Simulation summary

[DFT (LDA)] TiMo (space group Pm-3m) (remark: doubtful: it includes the strain energy of another functional's geometry): energy relative to the Cmmm structure = 40.17 meV/atom
[DFT (r2SCAN)] GaBP2 (space group P-4m2), at 1.5 GPa: lattice constant a = 3.474 Å, lattice constant c = 5.127 Å, density = 3.823 g/cm³, mean distance to the nearest neighbour = 2.105 Å, mean distance from the B site to its 4 nearest neighbours = 2.046 Å
[PBE+D3(BJ)] Mo2ReS6 (space group P3m1), at 1 GPa: lattice constant a = 3.142 Å, lattice constant c = 17.67 Å, density = 6.272 g/cm³, mean distance to the nearest neighbour = 2.395 Å, shortest distance from Re to its first shell of neighbours = 2.387 Å, longest distance from Re to its first shell of neighbours = 2.401 Å
[DFT (PBEsol)] NiAs-type NiTe, +1% biaxial (0001) strain at constant perpendicular cell length: mean distance to the nearest neighbour = 2.620 Å, shortest distance from Ni to its first shell of neighbours = 2.587 Å, longest distance from Ni to its first shell of neighbours = 2.653 Å
[DFT (PBEsol)] CdBe4S5 (space group R3m): lowest optical phonon at the zone centre (negative if imaginary) = 51.28 cm⁻¹, mean electronic relative permittivity = 5.706, long-wavelength refractive index (mean over directions) = 2.389
[CHGNet 0.3.0+D3(BJ) (machine-learned potential)] HfSeO, ultrathin sheet, biaxially strained in plane by +0.5%: energy relative to the unstrained cell = 0.521 meV/atom, mean in-plane stress, positive in tension = 0.566 N/m
[DFT (LDA)] Cs2PbSnI6 (space group P4/m): volume = 44.1 Å³/atom
[DFT (r2SCAN)] MnSe (space group P6_3/mmc), at 8 GPa (remark: not the ground state): net moment = 2.46 μB/atom
[r²SCAN+D3(BJ)] AlB5N6 (space group P-62m): energy of formation = -1.24 eV/atom
[DFT (PBEsol)] Ag4SbAs (space group P4mm), uniaxially strained by +3% along [100], zero transverse strain: density of states within about 0.2 eV of the Fermi level = 0.431 states/eV per atom
[HSE06+D3(BJ)] SnS2 (space group I-42d): theoretical band gap = 2.65 eV; vs experiment: SnS2 (P-3m1): band gap = 2.1 eV (n-type)
[MACE-MPA-0 (machine-learned potential)] CdZn3Sn2O8 (space group Imm2): volume = 12.7 Å³/atom
[PET-OMat-S (machine-learned potential)] In4Al2P3Sb3 (space group Cm): volume = 28.9 Å³/atom
[DFT (PBEsol)] InGa2Sb3As2P4 (space group P1): density = 5.222 g/cm³, mean distance to the nearest neighbour = 2.489 Å, lattice constant a = 6.399 Å, lattice constant b = 7.440 Å, lattice constant c = 7.470 Å, mean distance from the Sb site to its 4 nearest neighbours = 2.653 Å
[HSE03] InGaAl2N4 (space group P3m1): theoretical band gap = 2.06 eV
[DFT (r2SCAN)] LiInTe2 (space group R3m): lowest optical phonon at the zone centre (negative if imaginary) = 32.25 cm⁻¹
[DFT (r2SCAN)] HfTaPtZn (space group P4mm): volume = 17.1 Å³/atom
[DFT (LDA)] NaBiTi2O6 (space group P4/mmm) (remark: doubtful): hole mass (harmonic mean over directions) = 1.481 m_e
[DFT (PBEsol)] HgB2CGe (space group Pmn2_1): density of states within about 0.2 eV of the Fermi level = 0.241 states/eV per atom
[WC] KNaHI (space group P4mm): volume = 31.4 Å³/atom
[DFT (PBE)] MnNiGa2 (space group Fm-3m) (remark: doubtful): density of states within about 0.2 eV of the Fermi level = 0.640 states/eV per atom
[DFT (PBEsol)] Fe2GeO (space group Cmmm): theoretical band gap = 0.00 eV
[PET-OMat-S (machine-learned potential)] PdIn2Cu3Sn2 (space group Pm): lowest optical phonon at the zone centre (negative if imaginary) = 10.71 cm⁻¹
[DFT (PBEsol)] TiHfCN (space group P4/mmm), +2.25% biaxial (001) strain at constant perpendicular cell length: density of states within about 0.2 eV of the Fermi level = 0.307 states/eV per atom, mean Fermi velocity = 6.473 10⁵ m/s